DFT results

Within PBE0-D3(BJ)/SMD//B3LYP-D4 with no outer waters, the aqueous conversion of [As(C2H4NO2)2(OH)] (seesaw, singlet, ligand bound by 2 amine N and 1 carboxyl O) to [AsO(C2H4NO2)(C2H5NO2)] (seesaw, singlet, ligand bound by 1 amine N and 2 carboxyl O, protonated at amine N) (balanced by liquid water; ligand, in any protonation state: glycinate) (remark: not checked against measurements) is found to have a ΔG° at 25 °C of -3.7 kJ/mol. A surface O atom (bonded to 2 La, and to W of the adsorbate; 0.2 Å above the adsorbate-free surface's top heavy atom) beside the adsorbed product of the step O-H* + WF6 → O-WF5* + HF on hydroxylated hexagonal La2O3(0001) with a surface OH concentration of 10.0 × 10¹⁴ cm⁻² (areal coverage of 0.83 per square nanometer) was studied in HSE06 ΔSCF on r2SCAN+rVV10 geometries (remark: its lab check passed, but had no case like this; one of several forms of this termination; the surface is metastable, as it has a lower form; the substrate's O line converged slowly; the product may have lower forms; a little less sure, as it converged slowly), where its ΔBE(O 1s) vs. the substrate peak equals 1.95 eV. a threefold-coordinated Ge atom with one dangling bond and three Ge neighbours, near the interface between GeO2 and Ge(001) (0.9 Å into the Ge from interface 1, total charge +1, reaction: Ge-H → bare Ge + H in a nearby bond) was studied in r2SCAN + transition-state theory with a kT/h prefactor (remark: one path at one site in one model; a carrier stays in the bands, so the reacting atoms have another charge; not checked against measurements), where its log10 of the zero-point-energy-corrected forward reaction frequency in Hz (s⁻¹) at 125 °C equals -10.8, its log10 of the zero-point-energy-corrected forward reaction frequency in Hz (s⁻¹) at 400 °C equals -0.9, its decadic logarithm of the ZPVE-corrected rate constant of the reverse reaction in s⁻¹ at 125 °C equals 4.2 and its decadic logarithm of the ZPVE-corrected rate constant of the reverse reaction in s⁻¹ at 400 °C equals 8.0. the gas-phase formation of TaHBr4 and SiBr(CH3)3 from TaBr5 and SiH(CH3)3 via ligand exchange was studied in ωB97X-D3(BJ), where its distance between the newly bonded Ta and H atoms in the first product equals 1.72 angstrom, its Mayer bond order of the new Ta-H bond in the first product equals 0.95, its partial atomic charge (Hirshfeld) on Ta in product 1 equals 0.47 e, its interatomic distance R(Si-Br) of the newly created bond in the second product equals 2.24 angstrom, its Mayer bond order between the newly bonded Si and Br atoms in the second product equals 1.06 and its Hirshfeld charge at the Si center of the second product equals 0.37 e.